DFT results

With DFT-r2SCAN, we obtain for a Si-for-O substitution in 2H-CuScO2 (P6_3/mmc, #194) (site fraction 1/16) a substitutional energy of 7.59 eV. Calculations on a Ge-for-In substitution (next to 4 Sb) in AlInPSb (R3m, #160) (site fraction 1/8) with DFT-PBEsol yield a substitutional energy of 0.23 eV. Calculations on Sb substituting for Ge (next to 3 Si and 1 Sn) in SnSi5Ge6 (P2) (1 in 12) with DFT-r2SCAN (remark: doubtful) yield a substitutional energy of 1.03 eV. Calculations on a Ca-for-La substitution (next to 8 Ge and 4 Pt) in PtLa2Ge3 (Pmm2, #25) (site fraction 1/8) with SevenNet-0 (machine-learned potential) yield a substitutional energy of 0.68 eV. With r²SCAN+D3(BJ), we obtain for a Bi-for-Te substitution (site 4 of 5) in Pt5S2Se3Te5 (P3m1, #156) (site fraction 1/15) a substitutional energy of 0.01 eV. Calculations on a Mo-for-vanadium substitution in W2VGeSi5 (I4mm, #107) (site fraction 1/4) with DFT-r2SCAN yield a substitutional energy of -0.08 eV. Calculations on P substituting for N (next to 1 Cr) in LaZr2CrN4 (P21/m) (1 in 16) with DFT-PBEsol yield a substitutional energy of 2.33 eV. Calculations on a Pd-for-Sn substitution in tetragonal rutile stannic oxide (site fraction 1/8) with DFT-r2SCAN yield a substitutional energy of 4.56 eV. With DFT-PBEsol, we obtain for a F-for-O substitution (site 2 of 5) in K2N2O5 (P1, #1) (site fraction 1/20) (remark: doubtful: the cell isn't fully relaxed) a substitutional energy of -0.27 eV. Calculations on an Al-for-Sn substitution in orthorhombic cadmium orthostannate (site fraction 1/4) with DFT-HSE06 yield a substitutional energy of -0.58 eV. Calculations on Sb substituting for Co in Co3N (P6322) (1 in 18) with DFT-HSE06 (remark: doubtful) yield a substitutional energy of -0.39 eV. With SevenNet-0 (machine-learned potential), we obtain for a S-for-O substitution (3-fold site) in orthorhombic CuSrO2 (site fraction 1/16) a substitutional energy of 2.24 eV. Calculations on a Ta-for-Hf substitution in AlAuNiHf (P-3m1, #164) (site fraction 1/8) with r²SCAN+SOC yield a substitutional energy of 1.35 eV. Calculations on a Se-for-Sb substitution (next to 4 Ga) in Al2Ga3P3Sb2 (R3m, #160) (site fraction 1/8) with DFT-HSE06 (remark: doubtful: it includes the strain energy of another functional's geometry) yield a substitutional energy of -0.11 eV. Calculations on Bi substituting for S in Rb2Pt3S4 (Fmmm) (1 in 16) with SCAN+rVV10 (remark: doubtful: it includes the strain energy of another functional's geometry) yield a substitutional energy of 2.32 eV. Calculations on Gd substituting for Ca in CaF2 (Pnma) (1 in 8) with DFT-r2SCAN (remark: doubtful: it includes the strain energy of another functional's geometry) yield a substitutional energy of 2.55 eV. Calculations on a Cu-for-Mn substitution in Mn2GeBr6 (C2/m, #12) (site fraction 1/8) with r²SCAN+rVV10 yield a substitutional energy of 2.72 eV. With GAM, we obtain for Pd substituting for Ni (next to 3 Al, 1 Cu, 3 Ni and 4 Ti) in Ti2Ni3CuAl2 (P3m1) (1 in 12) (remark: doubtful: it includes the strain energy of another functional's geometry) a substitutional energy of 0.26 eV. Calculations on a La-for-Y substitution (next to 2 As and 4 Se) in Y4AsSe3 (Pm-3m, #221) (site fraction 1/16) with DFT-r2SCAN (remark: doubtful: it includes the strain energy of another functional's geometry) yield a substitutional energy of -0.15 eV. With PET-OMat-S (machine-learned potential), we obtain for a Ru-for-Si substitution in YSi2 (yttrium disilicide) (P6/mmm, #191) (site fraction 1/16) a substitutional energy of -1.64 eV. Calculations on a K-for-La substitution in LTO lanthanum cuprate (site fraction 1/8) with DFT-PBEsol yield a substitutional energy of 5.23 eV. With r²SCAN+rVV10, we obtain for an O-for-F substitution in AlMnTlF6 (P312, #149) (site fraction 1/18) a substitutional energy of 1.99 eV. With PET-OMat-S (machine-learned potential), we obtain for Zn substituting for Co (site 2 of 3) in La2Co5B4 (Fmmm) (1 in 15) a substitutional energy of 1.61 eV. Calculations on Nb substituting for Ta in TaMoAs4 (Cm) (1 in 6) with DFT-r2SCAN yield a substitutional energy of -0.31 eV. With optPBE-vdW, we obtain for an As-for-N substitution in BiCsN (C2/m, #12) (site fraction 1/8) (remark: doubtful: it includes the strain energy of another functional's geometry) a substitutional energy of 1.26 eV. Calculations on Mo substituting for Co in HfCoSi (Pnma) (1 in 8) with r²SCAN+rVV10 yield a substitutional energy of 1.34 eV. Calculations on a Sc-for-Zr substitution in Al2GaZr (P4/mmm, #123) (site fraction 1/8) with DFT-r2SCAN yield a substitutional energy of -0.10 eV. With r²SCAN+rVV10, we obtain for a Hf-for-Nb substitution in β-niobium subcarbide (site fraction 1/18) a substitutional energy of -0.01 eV. With r²SCAN+SOC, we obtain for a Cd-for-Nb substitution in NbAs (niobium arsenide) (I4_1md, #109) (site fraction 1/18) (remark: doubtful) a substitutional energy of 3.41 eV. Calculations on a Hf-for-Mo substitution in NiMo2Ti3 (P4/mmm, #123) (site fraction 1/8) with PET-OMat-S (machine-learned potential) yield a substitutional energy of 0.45 eV. Calculations on a N-for-P substitution (site 2 of 3) in Al7P3AsSb3 (R3m, #160) (site fraction 1/9) with DFT-PBEsol (remark: doubtful: it relaxed to a cell whose proportions differ from the given one's by over 8%) yield a substitutional energy of 0.49 eV. With DFT-PBEsol, we obtain for an O-for-C substitution in Si5C (Cmc2_1, #36) (site fraction 1/6) a substitutional energy of -3.34 eV.